Calculated properties

| Crystal | Symmetry | Case | Method | Result |
|---|---|---|---|---|
| CH<sub>2</sub>OH* → CH<sub>2</sub>* + OH* step on the Ni/Si-terminated NiSi(010) slab (bulk axes ordered b < a < c) | - | - | rev-vdW-DF2 | C-O bond length in the transition state (breaking bond) 2.03 Å; ν‡ (magnitude of the imaginary frequency, fixed slab) 378 cm⁻¹; Bader charge on the adsorbate in the transition state (net) -1.17 e; ZPE correction to E<sub>a</sub>,fwd -0.09 eV |
| cubic Cu | Fm-3m | Mo solute atom at the (100) surface, unreconstructed, with the step along [011], on the vicinal (9 -1 1) surface with terraces 11.4 Å wide, one Mo per 7.6 Å of step, with Mo in place of a step-edge Cu atom | GGA-PBEsol | Mo magnetic moment 2.2 μ_B |
| free pair of neutral technetium and antimony atoms | - | lowest electronic state found | scalar-relativistic r2SCAN | ΔE from the lowest to the next-lowest electronic configuration found at R = 0.6 Å 0.24 eV; ΔE from the lowest to the next-lowest electronic configuration found at R = 0.9 Å 0.29 eV; ΔE from the lowest to the next-lowest electronic configuration found at R = 1 Å 0.53 eV; ΔE from the lowest to the next-lowest electronic configuration found at R = 1.1 Å 0.46 eV; ΔE from the lowest to the next-lowest electronic configuration found at R = 1.2 Å 0.01 eV; ΔE from the lowest to the next-lowest electronic configuration found at R = 1.3 Å 0.45 eV |
| cyclo-C(CH<sub>2</sub>CH<sub>3</sub>)(O)CCCHCHCH adsorption structure on Mo(321) | - | - | rev-vdW-DF2 | shortest C–Mo bond length between adsorbate and surface 2.22 Å; shortest O–Mo bond length between adsorbate and surface 2.07 Å; longest C–C bond in the adsorbed species 1.57 Å; d(C–O) in the adsorbate 1.47 Å |